First-principles data

Task: estimate the DFT-r2SCAN result for a Ga atom (with a share of the trapped electrons; neighbours O at 1.87, 1.89 and 1.92 Å; nearest metal Zn at 2.35 Å; 3.46 Å from the defect) at interstitial H (charge -1; as a hydroxyl; nearest metals Zn at 2.6 Å, In at 2.7 Å, Ga at 3.4 Å, Ga at 3.5 Å and Zn at 3.6 Å) in amorphous InGaZnO4 of low density (5.24 g/cm³) (remark: not checked against measurements; a learned potential made the glass; metals trap two of the electrons, and in HSE06 such forms are almost never as stable as charge +1; includes a lasting rearrangement of the glass; without the cell's charged background, about 0.2 eV higher per unit of positive charge; with the core hole its sign may differ).
Answer: initial-state Ga 1s binding-energy shift (relative to its element's mean in the defect-free film) 0.00 eV and initial-state Ga 1s binding-energy shift (relative to the same atom without the defect) -0.16 eV

Q: What does DFT-r2SCAN give for a Ga atom (with a share of the trapped electrons; neighbours O at 1.89, 1.91 and 1.99 Å; nearest metal Zn at 2.37 Å; 4.7 Å from the defect) at interstitial H (charge -1; as a hydroxyl; nearest metals Zn at 2.4 Å, Zn at 2.5 Å, Zn at 2.6 Å, Zn at 2.6 Å and Ga at 3.2 Å) in a-GaZnO (Ga:Zn = 1:2) (remark: not checked against measurements; a learned potential made the glass; metals trap two of the electrons, and in HSE06 such forms are almost never as stable as charge +1; includes a lasting rearrangement of the glass; without the cell's charged background, about 0.2 eV higher per unit of positive charge; with the core hole its sign may differ)?
A: The initial-state Ga 1s binding-energy shift (relative to its element's mean in the defect-free film) is -0.26 eV and the initial-state Ga 1s binding-energy shift (relative to the same atom without the defect) is -0.21 eV.

Task: estimate the DFT-r2SCAN result for a Ga atom (bonded to 4 O; 3.62 Å from the defect) at interstitial H (charge +1; as a hydroxyl; nearest metals Ga at 2.6 Å, Ga at 2.6 Å, In at 2.7 Å, Zn at 2.8 Å and Ga at 2.8 Å) in amorphous In-Ga-Zn-O (In:Ga:Zn = 2:3:1) (remark: not checked against measurements; a learned potential made the glass; includes a lasting rearrangement of the glass; without the cell's charged background, about 0.2 eV higher per unit of positive charge; with the core hole its sign may differ).
Answer: initial-state Ga 1s binding-energy shift (relative to its element's mean in the defect-free film) 0.16 eV and initial-state Ga 1s binding-energy shift (relative to the same atom without the defect) 0.04 eV

Q: What does DFT-r2SCAN give for a Ga atom (neighbours O at 1.79, 1.87, 1.99 and 2.24 Å; H at 1.63 Å; nearest metal Ga at 2.80 Å; 1.63 Å from the defect) at an O vacancy holding one H (charge +1; as H on metal; the missing O was bonded to 3 Ga; nearest metals Ga at 1.7 Å, Ga at 1.9 Å, Ga at 2.2 Å, In at 3.2 Å and Ga at 3.7 Å) in a-InGaO (In:Ga = 1:2) (remark: not checked against measurements; a learned potential made the glass; includes a lasting rearrangement of the glass; without the cell's charged background, about 0.2 eV higher per unit of positive charge; with the core hole its sign may differ)?
A: The initial-state Ga 1s binding-energy shift (relative to its element's mean in the defect-free film) is 0.32 eV and the initial-state Ga 1s binding-energy shift (relative to the same atom without the defect) is 0.51 eV.

Task: estimate the DFT-r2SCAN result for a Ga atom (neighbours O at 1.84, 1.89, 1.94, 2.00 and 2.05 Å; nearest metal Ga at 3.04 Å; 2.52 Å from the defect) at interstitial H (charge +1; as a hydroxyl; nearest metals Ga at 2.4 Å, Ga at 2.5 Å, Ga at 3.0 Å, Ga at 3.1 Å and Ga at 3.2 Å) in amorphous Ga₂O₃ (remark: not checked against measurements; a learned potential made the glass; without the cell's charged background, about 0.2 eV higher per unit of positive charge; with the core hole its sign may differ).
Answer: initial-state Ga 1s binding-energy shift (relative to its element's mean in the defect-free film) 0.34 eV and initial-state Ga 1s binding-energy shift (relative to the same atom without the defect) 0.62 eV

Q: What does DFT-r2SCAN give for a Ga atom (with a share of the trapped electrons; neighbours O at 1.88, 1.91 and 1.94 Å; nearest metal Ga at 2.76 Å; 1.49 Å from the defect) at an O vacancy with one H 2.4 Å away (charge -1; as H on metal; the missing O was bonded to 3 Ga; the metals nearest to the vacant site are Ga at 1.5 Å, Ga at 1.7 Å, Ga at 2.1 Å, Ga at 3.1 Å and Zn at 3.4 Å) in a-GaZnO (Ga:Zn = 5:1) (remark: not checked against measurements; a learned potential made the glass; metals trap two of the electrons; without the cell's charged background, about 0.2 eV higher per unit of positive charge; with the core hole its sign may differ)?
A: The initial-state Ga 1s binding-energy shift (relative to its element's mean in the defect-free film) is -0.45 eV and the initial-state Ga 1s binding-energy shift (relative to the same atom without the defect) is -0.01 eV.

Task: estimate the DFT-r2SCAN result for a Ga atom (bonded to 5 O; 3.21 Å from the defect) at an O vacancy (charge +2; the missing O was bonded to 3 Ga; nearest metals Ga at 1.8 Å, Ga at 2.0 Å, Ga at 2.3 Å, Ga at 2.5 Å and Ga at 3.2 Å) in a-InGaO (In:Ga = 1:5) (remark: not checked against measurements; a learned potential made the glass; includes a lasting rearrangement of the glass; without the cell's charged background, about 0.2 eV higher per unit of positive charge; with the core hole its sign may differ).
Answer: initial-state Ga 1s binding-energy shift (relative to its element's mean in the defect-free film) 0.52 eV and initial-state Ga 1s binding-energy shift (relative to the same atom without the defect) 0.21 eV

Task: estimate the DFT-r2SCAN result for a Ga atom (bonded to 4 O; 3.40 Å from the defect) at an O vacancy with one H 2.8 Å away (charge -1; as H on metal; the missing O was bonded to 2 Ga and 1 Zn; the metals nearest to the vacant site are Ga at 1.5 Å, Zn at 1.9 Å, Ga at 2.1 Å, Zn at 3.3 Å and Ga at 3.4 Å) in a-GaZnO (Ga:Zn = 1:1) (remark: not checked against measurements; a learned potential made the glass; metals trap two of the electrons; without the cell's charged background, about 0.2 eV higher per unit of positive charge; with the core hole its sign may differ).
Answer: initial-state Ga 1s binding-energy shift (relative to its element's mean in the defect-free film) -0.10 eV and initial-state Ga 1s binding-energy shift (relative to the same atom without the defect) -0.29 eV